Simulation summary

Task: estimate the r2SCAN meta-GGA result for Sr2MgPd4Sn3 (No. 115).
Answer: CIE L* 81, CIELAB a* (+ red, − green) 3, b* coordinate in CIELAB colour space 13 and C* 13

Q: What does r2SCAN meta-GGA give for Cu3Pd4O12 (No. 204)?
A: The CIE L* is 68, the CIELAB a* (+ red, − green) is 2, the b* coordinate in CIELAB colour space is -7 and the C* is 7.

Task: estimate the r2SCAN meta-GGA result for Ti5Ga4 (No. 193).
Answer: CIE L* 75, CIELAB a* (+ red, − green) 2, b* coordinate in CIELAB colour space 1 and C* 2

Q: What does r2SCAN meta-GGA give for Mg2AuGe (No. 59)?
A: The CIE L* is 92, the CIELAB a* (+ red, − green) is -1, the b* coordinate in CIELAB colour space is 4 and the C* is 4.